DFT results

PBE0-D3(BJ) gives the gas-phase reaction Zn(OSiMe3)2 → Zn(OSiMe3) + OSiMe3 (remark: not checked against measurements) a bond-breaking enthalpy at 298 K of 412.3 kJ/mol and a reaction entropy at 298 K and 1 bar of 178 J/(mol K).

ωB97M(2)//PBE0-D3(BJ) predicts that the gas-phase reaction Si(OMe)3(hfac) → Si(OMe)3 + hfac (hfac: hexafluoroacetylacetonato) (remark: not checked against measurements) has a bond-breaking enthalpy at 298 K of 467.0 kJ/mol.

PBE0-D3(BJ) predicts that the gas-phase reaction SnH2(NCMe) → SnH2 + MeCN (NCMe: acetonitrile) (remark: not checked against measurements) has a bond-breaking enthalpy at 298 K of 61.9 kJ/mol and a reaction entropy at 298 K and 1 bar of 119 J/(mol K).

r2SCAN-D4//PBE0-D3(BJ) predicts that the gas-phase reaction SnCl3(acac) → SnCl3 + acac (acac: acetylacetonato) (remark: not checked against measurements) has a bond-breaking enthalpy at 298 K of 291.6 kJ/mol.

ωB97M(2)//PBE0-D3(BJ) gives the gas-phase reaction BH3(NH3) → BH3 + NH3 (remark: this method missed its lab check) a bond-breaking enthalpy at 298 K of 118.4 kJ/mol.

ωB97M(2)//PBE0-D3(BJ) predicts that the gas-phase reaction SiCp(OMe)3 → SiCp(OMe)2 + OMe (remark: not checked against measurements) has a bond-breaking enthalpy at 298 K of 509.8 kJ/mol.

CCSD(T)//PBE0-D3(BJ) predicts that the gas-phase reaction Ru(CO)4(PEt3) → Ru(CO)3(PEt3) + CO has a bond-breaking enthalpy at 298 K of 135.9 kJ/mol.

r2SCAN-D4//PBE0-D3(BJ) gives the gas-phase reaction SnF4 → SnF3 + F a bond-breaking enthalpy at 298 K of 437.6 kJ/mol.

ωB97M-V//PBE0-D3(BJ) gives the gas-phase reaction V(NtBu)(NEtMe)3 → V(NtBu)(NEtMe)2 + NEtMe (remark: not checked against measurements) a bond-breaking enthalpy at 298 K of 269.5 kJ/mol, a reaction Gibbs free energy at 298 K and 1 bar of 205 kJ/mol, a reaction Gibbs free energy at 500 K and 1 bar of 160 kJ/mol and a reaction Gibbs free energy at 700 K and 1 bar of 116 kJ/mol.

r2SCAN-D4//PBE0-D3(BJ) predicts that the gas-phase reaction Co(dmae)2 → Co(dmae) + dmae (dmae: 2-dimethylaminoethoxo) (remark: not checked against measurements) has a bond-breaking enthalpy at 298 K of 463.2 kJ/mol.

CCSD(T)//PBE0-D3(BJ) gives the gas-phase reaction SeH(CF3) → SeH + CF3 a bond-breaking enthalpy at 298 K of 267.6 kJ/mol.

CCSD(T)//PBE0-D3(BJ) gives the gas-phase reaction Cr(CO)5(PMe3) → Cr(CO)4(PMe3) + CO (remark: the program warned about an electronic state) a bond-breaking enthalpy at 298 K of 182.4 kJ/mol.

PBE0-D3(BJ) predicts that the gas-phase reaction YCp2(SiMe3) → YCp2 + SiMe3 (remark: not checked against measurements) has a bond-breaking enthalpy at 298 K of 239.3 kJ/mol and a reaction entropy at 298 K and 1 bar of 168 J/(mol K).

ωB97M(2)//PBE0-D3(BJ) predicts that the gas-phase reaction Zr(OMe)4(CO) → Zr(OMe)4 + CO (remark: not checked against measurements) has a bond-breaking enthalpy at 298 K of 6.6 kJ/mol.

ωB97M(2)//PBE0-D3(BJ) predicts that the gas-phase reaction Ru(CO)4(NMe3) → Ru(CO)4 + NMe3 (remark: this method missed its lab check) has a bond-breaking enthalpy at 298 K of 116.2 kJ/mol.

CCSD(T)//PBE0-D3(BJ) gives the gas-phase reaction GaHI2 → GaHI + I (remark: not checked against measurements) a bond-breaking enthalpy at 298 K of 297.3 kJ/mol.

ωB97M(2)//PBE0-D3(BJ) gives the gas-phase reaction AlMeF2 → AlF2 + Me (remark: not checked against measurements) a bond-breaking enthalpy at 298 K of 355.4 kJ/mol.

PBE0-D3(BJ) gives the gas-phase reaction AlMe2(dmae) → AlMe2 + dmae (dmae: 2-dimethylaminoethoxo) (remark: not checked against measurements) a bond-breaking enthalpy at 298 K of 536.9 kJ/mol and a reaction entropy at 298 K and 1 bar of 213 J/(mol K).

ωB97M(2)//PBE0-D3(BJ) predicts that the gas-phase reaction NbO(OEt)3 → NbO(OEt)2 + OEt (remark: not checked against measurements) has a bond-breaking enthalpy at 298 K of 448.6 kJ/mol.

r2SCAN-D4//PBE0-D3(BJ) gives the gas-phase reaction TiF2Cl2 → TiF2Cl + Cl a bond-breaking enthalpy at 298 K of 417.3 kJ/mol.

ωB97M-V//PBE0-D3(BJ) predicts that the gas-phase reaction WCl5(AsH3) → WCl5 + AsH3 (remark: this method missed its lab check; spin-orbit coupling is treated only roughly) has a bond-breaking enthalpy at 298 K of 46.1 kJ/mol, a reaction Gibbs free energy at 298 K and 1 bar of 5 kJ/mol, a reaction Gibbs free energy at 500 K and 1 bar of -24 kJ/mol and a reaction Gibbs free energy at 700 K and 1 bar of -52 kJ/mol.

CCSD(T)//PBE0-D3(BJ) gives the gas-phase reaction Hf(NEt2)(OMe)3 → Hf(OMe)3 + NEt2 (remark: not checked against measurements) a bond-breaking enthalpy at 298 K of 378.4 kJ/mol.

CCSD(T)//PBE0-D3(BJ) predicts that the gas-phase reaction Al(iBu)3 → Al(iBu)2 + iBu (remark: not checked against measurements) has a bond-breaking enthalpy at 298 K of 331.4 kJ/mol.

ωB97M(2)//PBE0-D3(BJ) predicts that the gas-phase reaction WF5(OH) → WF5 + OH (remark: not checked against measurements) has a bond-breaking enthalpy at 298 K of 405.0 kJ/mol.

ωB97M-V//PBE0-D3(BJ) predicts that the gas-phase reaction Cu(dmap) → Cu + dmap (dmap: 1-dimethylamino-2-propoxo) (remark: not checked against measurements) has a bond-breaking enthalpy at 298 K of 304.7 kJ/mol, a reaction Gibbs free energy at 298 K and 1 bar of 262 kJ/mol, a reaction Gibbs free energy at 500 K and 1 bar of 233 kJ/mol and a reaction Gibbs free energy at 700 K and 1 bar of 204 kJ/mol.

CCSD(T)//PBE0-D3(BJ) gives the gas-phase reaction TaF4(NEtMe) → TaF3(NEtMe) + F a bond-breaking enthalpy at 298 K of 592.6 kJ/mol.

ωB97M(2)//PBE0-D3(BJ) gives the gas-phase reaction Pd(thd)2 → Pd(thd) + thd (thd: 2,2,6,6-tetramethyl-3,5-heptanedionato) (remark: not checked against measurements) a bond-breaking enthalpy at 298 K of 377.8 kJ/mol.

PBE0-D3(BJ) predicts that the gas-phase reaction Fe(dmap)2 → Fe(dmap) + dmap (dmap: 1-dimethylamino-2-propoxo) (remark: not checked against measurements; the functionals disagree widely; a ground state's spin is unsure) has a bond-breaking enthalpy at 298 K of 434.1 kJ/mol and a reaction entropy at 298 K and 1 bar of 216 J/(mol K).

r2SCAN-D4//PBE0-D3(BJ) gives the gas-phase reaction InCl2(NEt2) → InCl(NEt2) + Cl (remark: not checked against measurements) a bond-breaking enthalpy at 298 K of 349.9 kJ/mol.

r2SCAN-D4//PBE0-D3(BJ) gives the gas-phase reaction TiCp(OiPr)3 → TiCp(OiPr)2 + OiPr (remark: not checked against measurements) a bond-breaking enthalpy at 298 K of 365.7 kJ/mol.

r2SCAN-D4//PBE0-D3(BJ) predicts that the gas-phase reaction GaH3(AsH3) → GaH3 + AsH3 (remark: this method missed its lab check) has a bond-breaking enthalpy at 298 K of 43.2 kJ/mol.

CCSD(T)//PBE0-D3(BJ) gives the gas-phase reaction Sn(tfac)2 → Sn(tfac) + tfac (tfac: trifluoroacetylacetonato) (remark: not checked against measurements) a bond-breaking enthalpy at 298 K of 372.5 kJ/mol.